S diffusion along the Σ13 (320)[001] symmetric tilt grain boundary in fcc Cu by PBEsol (remark: the same calculation in r2SCAN missed its lab check; may depend on the cell's width) -> migration energy of the S interstitial or interstitialcy along [001] 1.05 eV, migration energy of the S interstitial or interstitialcy along [2-30] 1.41 eV